Sc5Co4Ga (space group P4/mmm, no. 123), (1 1 0) slab, 8.8-Å-thick slab by PBEsol -> total magnetic moment per atom 0.00 Bohr magnetons per atom
Ca3CuN2S (space group P4/mmm, no. 123) by r2SCAN -> total magnetic moment per atom 0.14 Bohr magnetons per atom
Rb2MnCu2Te4 (space group C2/m, no. 12), (1 1 0) slab, 7.6-Å-thick slab by PBEsol -> total magnetic moment per atom 0.33 Bohr magnetons per atom
double perovskite Sr2CeIrO6, (0 1 0) slab, 11.7-Å-thick slab by r2SCAN -> total magnetic moment per atom 0.10 Bohr magnetons per atom
Y2CoSi2 (space group C2/m, no. 12), (0 1 0) slab, 4.1-Å-thick slab by PBEsol -> total magnetic moment per atom 0.05 Bohr magnetons per atom
FeIr3Zn2 (space group Cmmm, no. 65) by HSE06 -> total magnetic moment per atom 0.74 Bohr magnetons per atom
CoZnSn (space group Ama2, no. 40), (0 1 0) slab, 8.1-Å-thick slab by r2SCAN+rVV10 -> total magnetic moment per atom 0.45 Bohr magnetons per atom
Cr2Ag2SbS6 (space group C2/m) by LDA+U -> total magnetic moment per atom 0.45 Bohr magnetons per atom